Ag2 Sn1 Te3 (Imm2, No. 44) | r2SCAN+rVV10 | crystallographic density D$_{x}$ 6.03 g/cc | decomposition energy ΔE$_{d}$ (compound minus competing phases) 41 meV/atom | cohesive energy of the solid 3.00 eV atom⁻¹ | total density of states (TDOS) at E$_{F}$ 0.09 per eV per atom
Ca4MnO5 (C2/m), ion: O, by: vacancy, directions: 3 | a search for hops corrected in HSE06 (with a learned potential, which alone relaxed some or all structures) (remark: here with no correction for the supercell's size) | HSE06 hybrid-functional 3D percolation barrier for oxygen vacancy hopping 2.12 eV
Mg1 Te3 Zn2(0 1 0) slab (Imm2, No. 44), against: water | band alignment in G0W0 (on r2SCAN's bands) | E$_{vac}$ − E$_{VBM}$ at the G0W0 level 6.61 eV | depth of the G0W0 quasiparticle conduction band edge below the vacuum level 3.66 eV | height of the G0W0 conduction band minimum above the proton reduction level at pH 7 0.36 eV | hole driving force for water oxidation (G0W0, pH 7) 1.35 eV | lesser of the water reduction and oxidation margins at pH 7 from G_0W_0 band edges of the most stable face 0.36 eV
anti-Ruddlesden–Popper Ca$_{4}$Bi$_{2}$O, point defect Sb$_{\mathrm{i}}$ | a hydrogen-like model (on r2SCAN+rVV10's band mass) (remark: a hydrogen-like estimate) | defect acceptor level above the VBM (DD-RSH-CAM) 0.01 eV | min(E$_{T}$ − E$_{V}$, E$_{C}$ − E$_{T}$) for the deepest defect level in DD-RSH-CAM 0.01 eV
VNi5Cu2 (I4/mmm), (116) surface, no spin | RPBE | E$_{surf}$ 1.8 J/m2
Ga1 La1 Te2 (Pmc2$_{1}$, No. 26) | r2SCAN+rVV10 | total magnetic moment per atom 0.0 Bohr magnetons per atom
PbHg2I6 (C2/c), neutral I vacancy, I-rich | r2SCAN+rVV10 | defect formation energy 1.7 eV
Cd1 Cs1 La1 Se3 (Cmcm, No. 63) | HSE | volume per atom 35 Å³/atom
AgTa3O8 (P21/c) | HSE | calculated E$_{g}$ 3.8 eV
Sb3 Se6 Y1 (R3m, No. 160) | r²SCAN | formation energy -0.7 eV atom⁻¹
Mg1 O9 Sr2 Ti3(0 0 1) slab (P4/mmm, No. 123) | r2SCAN+rVV10 (remark: a learned potential puts a cut that couldn't be used 0.33 J/m² lower; the crystal distorts in a learned potential) | electron affinity E$_{ea}$ calculated with a semilocal XC functional 4.52 eV | semilocal ionization energy 6.82 eV
Cd2TeS (R3m) | r2SCAN+rVV10 | equilibrium morphology flatness 1 | Wulff-averaged surface energy 0.37 J/m2
2H-copper(I) aluminate (P6$_{3}$/mmc, No. 194), neutral point defect Va$_{\mathrm{O}}$, O-rich chemical potentials | r²SCAN | defect formation energy 6.1 eV
La6WO12 (R-3), (0001) surface | HSE06, as a correction to r2SCAN+rVV10 | HSE06 depth of the valence band maximum below the vacuum level 6.42 eV | HSE06 electron affinity of the most stable surface 1.86 eV
Mn10 Pb3 Sn3 (P-62m, No. 189) | r²SCAN | formation energy 0.1 eV atom⁻¹
Bi2 O5 (C2/c, No. 15), NM calculation | r²SCAN | crystallographic density D$_{x}$ 8.77 g/cc | cohesive energy of the solid 3.42 eV atom⁻¹ | total density of states (TDOS) at E$_{F}$ 0.038 per eV per atom
Mn3 O8 Te1 (P1, No. 1) | r2SCAN+U | free energy of adsorption ΔG$_{ads}$ of OH 1.73 eV | OER overpotential 0.93 V | free energy change from *OH to *O 2.16 eV | unsigned offset of the step free energy ΔG(OH → O) from 1.6 eV 0.56 eV
Mg5Au4Ge (C2/m) | r²SCAN | formation energy -0.5 eV atom⁻¹
Au2 Cd1 Ge1 S2 Se2(2 0 1) slab (C2, No. 5) | band alignment in G0W0 (on r2SCAN's bands) (remark: from the mean of two faces 0.4 eV apart) | E$_{vac}$ − E$_{VBM}$ at the G0W0 level 7.15 eV | EA (G0W0, most stable surface) 4.36 eV
Zr4AlC3 (P63/mmc) | revTPSS | crystallographic density D$_{x}$ 5.87 g/cc | total density of states (TDOS) at E$_{F}$ 0.20 per eV per atom
Ge32 Nb1 Sc15 (Cm, No. 8) | r²SCAN | total magnetic moment per atom 0.0 Bohr magnetons per atom
Fe8 Mn1 (R-3, No. 148) | r²SCAN | crystallographic density D$_{x}$ 7.65 g/cc | decomposition energy ΔE$_{d}$ (compound minus competing phases) 52 meV/atom | cohesive energy of the solid 4.45 eV atom⁻¹ | total density of states (TDOS) at E$_{F}$ 0.83 per eV per atom
HfTa5C4 (C2/m), (11-2) surface | r²SCAN | H adsorption energy (r2SCAN) -1.30 eV
cadmium carbodiimide (I-42d, No. 122) | the study of doping limits (r2SCAN, against HSE06's band edges) | p-type pinning level E$_{pin}$ − E$_{VBM}$ 1.15 eV